At the r²SCAN level, rhombohedral PdPtCuAg [R3m] shows a reflectance (450 nm) of 57 %, a reflectance (550 nm) of 60 %, a reflectance (633 nm) of 62 % and a reflectance (650 nm) of 62 %.